Within MS2, silver bismuth ditelluride [R-3m] (initial space group R-3m) is found to have a formation energy of -0.1 eV per atom.
Nb3W3Mo2 [Cmm2] was studied in DFT (PBEsol), where its volume equals 16 Å³ per atom.
Within OFR2, HfTa4N4 [I4/m] (using the HfZr4N4 cell parameters) is found to have a density of states within about 0.2 eV of the Fermi level of 0.527 states/eV per atom.
Within GW (G0W0 from r2SCAN), KAlSe2 [I-42d] (at 6 GPa) is found to have a calculated band gap of 4.5 eV.
Ni2BC [P21/m] was studied in r2SCAN meta-GGA, where its volume equals 8 Å³ per atom.
Within DFT-LDA, Cr4SnS8 [F-43m] (spins tetrahedral) is found to have a largest spin moment on one atom of 2.368 μB and an energy relative to the parallel start of 20.55 meV per Cr atom.
Mn2Fe9Co [P-6m2] (-4.5% uniaxial strain along [0001], other dimensions held) was studied in MEAM (force field), where its energy relative to the unstrained cell equals 23.18 meV/atom and its uniaxial stress, positive in tension equals -14.81 GPa.
Within rVV10, C4H12P10S8 [P-1] (pressurized to 2 GPa) (remark: without LO-TO splitting) is found to have a highest zone-center phonon of 2618 cm⁻¹.
Within DFT-LDA, InB5P3Sb3 [P3m1] (remark: doubtful: it includes the strain energy of another functional's geometry) is found to have a formation energy of 0.1 eV per atom.
Within PET-OMat-S (machine-learned potential), Mn4Fe2InGa [Pmmm] is found to have a volume of 13 Å³ per atom.
In2Al4As3Bi3 [P3m1] (using the In2Al4As3Sb3 cell parameters) was studied in r2SCAN meta-GGA, where its shear modulus (Hill average) equals 27.09 GPa, its Young's modulus (Hill average) equals 71.02 GPa, its elastic constant C11 equals 102.5 GPa, its elastic constant C12 equals 44.61 GPa, its elastic constant C13 equals 37.92 GPa and its elastic constant C33 equals 117.6 GPa.
Within DFT (PBEsol), ScCoCuSn [F-43m] is found to have a density of states within about 0.2 eV of the Fermi level of 0.736 states/eV per atom, a mean Fermi velocity of 3.304 10⁵ m/s, a shear modulus (Hill average) of 51.60 GPa, a Young's modulus (Hill average) of 137.6 GPa, an elastic constant C11 of 176.8 GPa and an elastic constant C12 of 117.5 GPa.
Mg2Ag3PdAl4 [P1] (+0.8% uniaxial strain along [100]) was studied in rMS-RPBEl, where its density of states within about 0.2 eV of the Fermi level equals 0.278 states/eV per atom.
Within HSE06+D3(BJ), BaBiTe2F [C2/m] is found to have a calculated smallest direct gap of 1.102 eV and a hole mass (harmonic mean over directions) of 1.187 m_e.
AlZn2SbO6 [R3] was studied in MACE-MPA-0 (machine-learned potential), where its lowest optical phonon at the zone centre (negative if imaginary) equals 110.5 cm⁻¹.
CoNi6Ga [P4/mmm] was studied in r2SCAN meta-GGA, where its magnetic moment equals 0.7 μB per atom.
Within r2SCAN meta-GGA, distrontium silicate [I4/mmm] is found to have an elastic Debye temperature of 581.0 K.
CdMnS2 [R3m] was studied in SevenNet-0+D3(BJ) (machine-learned potential) (remark: not the ground state), where its lowest optical phonon at the zone centre (negative if imaginary) equals 54.20 cm⁻¹.
PtPdSi [P4/nmm] was studied in vdW-DF3-opt1, where its calculated band gap equals 0.0 eV.
Within WC, Ti3Ga [I4/mmm] (ε_biax = +3% in the (001) plane) is found to have a density of states within about 0.2 eV of the Fermi level of 1.057 states/eV per atom and a mean Fermi velocity of 2.253 10⁵ m/s.
MoIr3Pt4 [I4/mmm] was studied in PET-OMat-S (machine-learned potential), where its elastic constant C44 equals 157.8 GPa, its Poisson's ratio (Hill average) equals 0.315, its longitudinal speed of sound in a polycrystal equals 4.684 km/s, its transverse speed of sound in a polycrystal equals 2.436 km/s and its elastic Debye temperature equals 328.0 K.
Na2AgAuTe2 [P-6m2] was studied in v2-sregTM, where its density of states within about 0.4 eV of the Fermi level equals 0.038 states/eV per atom.
Within DFT (PBEsol), Zr2VN3 [Immm] (+1% axial strain in the [100] direction) is found to have a density of states within about 0.2 eV of the Fermi level of 0.515 states/eV per atom, a spin polarisation near the Fermi level of 26.63 %, a largest spin moment on one atom of 1.134 μB, an energy relative to the unstrained cell of 1.200 meV/atom and a uniaxial stress, positive in tension of 3.395 GPa.
ruthenium tetraoxide [C2/c] was studied in GLLB-SC, where its calculated smallest direct gap equals 3.888 eV.
Fe3Ni5 [P4/mmm] (on the lattice of Pt3Ni5) was studied in r2SCAN meta-GGA, where its density of states within about 0.2 eV of the Fermi level equals 0.826 states/eV per atom, its spin polarisation near the Fermi level equals -69.82 % and its largest spin moment on one atom equals 3.311 μB.
Rh4Ni3PtGe4 [P-43m] (pressurized to 3 GPa) was studied in vdW-DF-cx, where its calculated band gap equals 0.0 eV.
1T-vanadium(IV) telluride [P-3m1] was studied in rev-vdW-DF2+SOC, where its magnetic moment equals 0.3 μB per atom.
Within BLYP, YMn2B6 [Immm] is found to have a density of states within about 0.2 eV of the Fermi level of 0.449 states/eV per atom, a spin polarisation near the Fermi level of -6.78 % and a largest spin moment on one atom of 0.828 μB.
Within DFT (PBEsol), Y2ErZn6Al6 [Fmmm] is found to have a density of 5.563 g/cm³, a mean distance to the nearest neighbour of 2.583 Å, a lattice constant a of 5.721 Å, a lattice constant b of 10.93 Å, a lattice constant c of 17.17 Å and a mean distance from the Er site to its 16 nearest neighbours of 3.248 Å.
Within DFT (PBEsol), SrScAuSe3 [P21/m] is found to have a volume of 23 Å³ per atom.
Within DFT (PBEsol), NbTa5Mo6 [Immm] (+3.6% [001]/[010] shear strain) is found to have a calculated band gap of 0.0 eV.
Y3NiAg2 [P4/mmm] was studied in r2SCAN meta-GGA, where its elastic constant C33 equals 114.5 GPa, its elastic constant C44 equals 29.34 GPa, its Poisson's ratio (Hill average) equals 0.324, its longitudinal speed of sound in a polycrystal equals 4.189 km/s, its transverse speed of sound in a polycrystal equals 2.136 km/s and its elastic Debye temperature equals 253.5 K.